| compound | symmetry | case | method | remark | result |
|---|---|---|---|---|---|
| dissociation of adsorbed RhCl(PF3)2 into adsorbed Rh(PF3)2 and Cl on Al-precovered Rh(211) (5.6 Al atoms per nm²) | - | lateral cell area: 1.78 nm² | r²SCAN+rVV10//rev-vdW-DF2 | the same calculation in rev-vdW-DF2 missed its lab check on clean surfaces' barriers; the slab's lower magnetic state isn't used; the clean surface's value is doubtful | TS energy shift, covered minus clean surface, gas-referenced 0.49 eV |
| (Sc, N)-codoped rock-salt MgO (1 Sc replacing Mg, 1 N replacing O, 16 formula units) | - | most favorable arrangement found, cell and ions relaxed, space group I4mm, referred to pseudo-cubic axes a ≤ b ≤ c | DFT (LDA) | the same calculation in PBEsol on the r2SCAN+rVV10 structure missed its lab check | optical dielectric constant along the a axis 3.33; high-frequency relative permittivity ε∞ in the b direction 3.33; ε∞ (E ∥ c) 3.45 |
| monoclinic HfO2 | P21/c | Sc on Hf's site next to W on Hf's site, charge -1, spin 1, about C1 symmetry | PBEsol on HSE06 geometries | - | total spin-up minus spin-down population of the Hf atoms 0.12 electrons; total spin-up minus spin-down population of the O atoms 0.50 electrons; total spin-up minus spin-down population of the Sc atoms 0.01 electrons; total spin-up minus spin-down population of the W atoms 1.37 electrons |
| pristine molybdenum (110) substrate | - | C atom (in C6H18N3Ti; bonded to 3 H and N; C-N 1.44 Å) of the adsorbed product of the step Ti(NMe2)4 → Ti(NMe2)3* + NMe2*, surface coverage 0.89 nm⁻² | PBEsol ΔSCF on r²SCAN+rVV10 geometries | not checked against measurements; the product may have lower forms; the hole is probably overscreened in this small cell | core-level C 1s binding-energy shift (relative to C bonded to 3 H and N in gaseous Ti(NMe2)4, a mean over 8 such atoms, after adding the adsorbate-free surface's work function) -0.48 eV |